Calculated properties

rhombohedral Al3 Cu3 Rh1 in R3m, #160
functional: vdW-DF2
volume per atom: 14.9 Å3/atom

NiAl3 in Pmmm, -0.8% biaxial strain in the (010) plane
functional: LDA
density of states N(E) averaged over approximately EF ± 0.2 eV: 0.404 states/eV per atom
mean magnitude of the group velocity on the Fermi surface: 7.323 10⁵ m/s

triclinic C₄H₁₀Se in P1, #1
functional: DD-r²SCANH
theoretical lowest direct band-gap energy E_dir: 6.454 eV

tetragonal Ag1 Al4 Co2 Ru1 in I4/mmm, #139
functional: PBEsol
density of states N(E) averaged over approximately EF ± 0.2 eV: 0.411 states/eV per atom
Hill shear modulus: 94.54 GPa
Hill-averaged Young's modulus: 241.1 GPa
single-crystal elastic constant C11: 301.9 GPa
single-crystal elastic constant C12: 105.3 GPa
single-crystal elastic constant C13: 142.2 GPa

tetragonal In1 Ni1 Pt6 in P4/mmm, #123, (100)-plane biaxial strain: +2%, cell clamped out of plane
functional: MGGAC
theoretical Eg: 0.00 eV

trigonal Ag2 Cu7 in P3̄1m, #162, +3% shear, axes [0001] and [11̄00]
functional: r2SCAN
elastic strain energy: 1.727 meV/atom
τ: 1.409 GPa

rhombohedral Fe1 Sc3 Se6 in R3̄, #148
functional: PBEsol
magnetic moment per atom: 0.30 Bohr magnetons per atom

Zn2SeTe in Cm
functional: LDA
hole effective mass mh* harmonically averaged over directions: 0.175 m0

SrEu4Mg in P4/mmm
functional: r2SCAN
single-crystal elastic constant C44: 14.20 GPa
maximum local spin moment: 7.510 Bohr magnetons
νH: 0.261
longitudinal acoustic velocity (polycrystalline average): 2.388 km s⁻¹
transverse acoustic velocity vT in polycrystalline form: 1.358 km s⁻¹
Debye temperature from elastic wave velocities: 129.8 K

cubic Ba2 Cu1 Ir1 O6 in Fm3̄m, #225
functional: PBEsol
remark: without LO-TO splitting
maximum zone-center phonon frequency (no LO-TO splitting): 637 cm-1

tetragonal Ag1 K5 O2 Te1 in P4/mmm, #123
functional: r2SCAN
bulk modulus B0: 24 GPa

UNCl in P4/nmm, +3% uniaxial strain along [001], other dimensions held
functional: PBEsol
remark: doubtful
density of states N(E) averaged over approximately EF ± 0.2 eV: 1.724 states/eV per atom
spin polarization P close to the Fermi level: 99.45 %

hexagonal In1 Pd3 Sn2 in P6₃/mmc, #194
functional: r2SCAN
theoretical Eg: 0.00 eV

tetragonal Co5 Nb3 Ti2 in P4/mmm, #123
functional: r2SCAN
density of states N(E) averaged over approximately EF ± 0.2 eV: 0.780 states/eV per atom
Hill shear modulus: 74.80 GPa
Hill-averaged Young's modulus: 200.7 GPa
single-crystal elastic constant C11: 337.1 GPa
single-crystal elastic constant C12: 135.0 GPa
single-crystal elastic constant C13: 157.5 GPa

TaRuFe2 in P4/mmm
functional: LDA
remark: doubtful
formation enthalpy: -0.12 eV atom⁻¹

FrRbK2Cl4 in P2/m, on the lattice of CsRbK2Cl4
functional: HSE06
⟨dNN⟩: 3.231 angstrom
Fr-site bond length averaged over the 6 nearest neighbours: 3.450 angstrom

orthorhombic In1 S1 in Pnnm, #58, +1.5% shear, axes [010] and [001]
functional: GLLB-SC
conduction-band effective mass: 0.39 m0
experiment: unstrained In1 S1 (orthorhombic, Pnnm): electron mass = 0.4 m_e

trigonal Ag1 B1 Ti1 in P3̄m1, #164
functional: MACE-MPA-0 (machine-learned potential)
volume per atom: 13.2 Å3/atom

tetragonal Ca1 Fe1 Ge2 Ir1 in I4̄m2, #119
functional: PBEsol
magnetic moment per atom: 0.16 Bohr magnetons per atom

tetragonal As1 Br2 Sb1 Sr4 in I4̄m2, #119
functional: LDA
volume per atom: 31.9 Å3/atom

monoclinic Bi2 Ru1 in C2/m, #12
functional: r2SCAN
shortest interatomic distance involving Ru: 2.712 angstrom

hexagonal Fe6 Ga1 Ge2 in P6̄2m, #189
functional: HSE06
magnetic moment per atom: 1.90 Bohr magnetons per atom

PtCo2Ni2Al5 in R3m
functional: LDA
remark: doubtful
magnetic moment per atom: 0.00 Bohr magnetons per atom

tetragonal Ag2 Ir1 Ni1 in I4/mmm, #139
functional: r2SCAN
volume per atom: 14.9 Å3/atom